Simulation summary

Compound & Space group & System & Method & Shear force per unit deformed area at 1.4% shear strain [GPa] & Shear force per unit deformed area at 3.5% shear strain [GPa] & Shear force per unit deformed area at 7% shear strain [GPa] & Shear force per unit deformed area at 10.5% shear strain [GPa] & Shear force per unit deformed area at 12.2% shear strain [GPa] & Shear force per unit deformed area at 14% shear strain [GPa] \\
\hline
ZrO$_2$ & P2$_1$/c & baddeleyite structure, a < b < c, β = 99°, (110)[001] shear, all other stress components relaxed & PBEsol & 1.09 & 2.73 & 5.44 & 8.04 & 9.22 & 10.3 \\